Calculated properties

[LAK on r2SCAN geometries] amorphous InGaZnO4 (cooled at 3 K/ps), O atom (bonded to 2 In and 1 Ga; 3.91 Å from the defect) at an O vacancy (charge +2; the missing O was bonded to 2 In, 1 Ga and 1 Zn; nearest metals In at 2.4 Å, In at 2.5 Å, Zn at 2.5 Å, Ga at 2.9 Å and Ga at 3.4 Å) (remark: such values missed their lab check; a learned potential made the glass): NQCC C_Q for ¹⁷O = 5.21 MHz
[LAK on r2SCAN geometries] amorphous In-Ga-Zn-O (In:Ga:Zn = 2:2:1), O atom (bonded to 1 In, 1 Ga and 1 Zn at 1.89 to 2.20 Å), defect-free, quenched sample 2 (remark: such values missed their lab check; a learned potential made the glass): NQCC C_Q for ¹⁷O = 3.50 MHz